Simulation summary

2×1-reconstructed silicon (001) surface passivated with hydrogen, reaction GeCl2(g) + H* → GeHCl2* (insertion in a surface bond) at a surface Si atom, periodic cell with a 2.36 nm² cross section / r²SCAN+rVV10 (remark: not checked against measurements) / adsorption energy E_ads of the reactant (negative = exothermic) -0.60 eV / reaction energy ΔEr with respect to the isolated reactants -1.02 eV